| Crystal | Symmetry | Functional | Calculated minimum direct energy gap [eV] |
|---|---|---|---|
| Rb2HfS3 | P63/mcm | hybrid DFT (HSE06) | 2.05 |